DFT results

With PBEsol, we obtain for the band of the symmetric Si-Cl stretch of Cl bonded to Si (mixed with the skeletal bend at Si bonded to C, two Cl and O; one mode per cell) at the reacting site after the step O-H* + Si(nPr)Cl3 → O-Si(nPr)Cl2* + HCl on amorphous SiO₂ with a surface OH density of 4.1 nm⁻² (1.5 nm² per periodic cell) (remark: one small patch, and a learned potential made the glass; the product may have lower forms) an average bond length for the stretching mode of 2.060 Å.